First-principles data

[FeF5(H2O)]2- in aqueous media, octahedral, sextet | ωB97M-V/SMD//B3LYP-D4 with no outer waters | min. Fe-F Wiberg bond order (WBO): 0.30 | max. WBI(Fe–F): 0.35 | Fe–OH₂ bond order (Wiberg): 0.12